Calculated properties

We ran DFT-HSE06 on TaNb4Ge3 (I4/mcm) and found that its N(E) within ~0.4 eV of E_F is 0.405 states/eV per atom. When Pb substituting for Bi in Cs3Bi2Cl9 (P321) (1 in 4) is calculated with DFT-r2SCAN, the substitution energy E_sub is 0.81 eV. When the neutral gallium self-interstitial in In2Ga2STe5 (Cm) (30 atoms/cell) is calculated with DFT-HSE06, the calculated width of the largest electronic gap close to E_F is 0.353 eV and the calculated gap between the highest occupied and lowest unoccupied levels is 0.000 eV. We ran r2SCAN+D3(BJ) on the (010) GaO surface (Immm) (6.0 Å thick film) and found that its ionization energy is 5.54 eV. We ran PBE0 on a nickel-for-lithium substitution in Li2CuO2 (C2/m) (sublattice concentration 1/12) and found that its calculated gap between the highest occupied and lowest unoccupied levels is 1.262 eV, its net spin magnetisation per cell is 7 μ_B and its highest spin moment of any atom is 1.159 μ_B. When a (010) surface slab of MgNi5 (thickness ≈ 11 Å, Pd substituted for the outermost Ni) is calculated with mBEEF (remark: doubtful), the electron work function is 4.85 eV. When a germanium-for-indium substitution in Au8Ag3In2 (Cmmm) (sublattice concentration 1/4) is calculated with DFT-r2SCAN, the N(E) within ~0.4 eV of E_F is 0.297 states/eV per atom. When NaAgGaBO4 (I-4) is calculated with DFT-PBEsol (remark: doubtful), the reciprocal of the direction-averaged inverse hole effective mass is 1.685 mₑ. When a zinc-for-silver substitution in LiAgGa2S4 (I-4) (sublattice concentration 1/4) is calculated with DFT-PBEsol, the substitution energy E_sub is 0.41 eV. We ran HSEsol on a 2D sheet of MoVS3Se (Cm) (N = 2 layers) (remark: doubtful) and found that its electron work function is 6.18 eV. When MnNi4 (C2/m) is calculated with DFT-PBEsol, the cell volume per atom is 10.3 Å^3/atom. We ran DFT (LDA) on a sheet of CuSe2Cl (P21/c) (5 layers) and found that its m_e* is 1.00 mₑ.